{"formula": "unfunctionalized TiN(100)", "case": "ordered monolayer of the phosphonic acid C10H6F17O3P (R-PO(OH)2 → RPO3H* + ½ H2, R = 1H,1H,2H,2H-perfluorodecyl), 1-molecule cell, 2.8 molecules/nm²", "xc": "rev-vdW-DF2", "remark": "not checked against measurements", "reaction energy per molecule (from the uncoated surface and the gas, negative if favourable) [eV]": -3.35, "reaction energy per area (from the uncoated surface and the gas, negative if favourable) [eV/nm²]": -9.4, "work function of the uncoated surface [eV]": 3.20}
{"formula": "clean W(110) single-crystal surface", "case": "ordered monolayer of the alkyne C8H6 (R-C≡CH → RCC* + ½ H2, R = phenyl), 2-molecule cell, 4.04 molecules/nm²", "xc": "optB88-vdW on rev-vdW-DF2 geometries", "remark": "not checked against measurements", "reaction energy per molecule (from the uncoated surface and the gas, negative if favourable) [eV]": -3.94}